crystal  space group  theory  result
SnNi₄Sb  P4mm  DFT-PBEsol  ΔEf -0.19 eV atom⁻¹
CsVSb  P4/nmm  SevenNet-l3i5 (machine-learned potential)  average volume per atom 39.8 Å³ per atom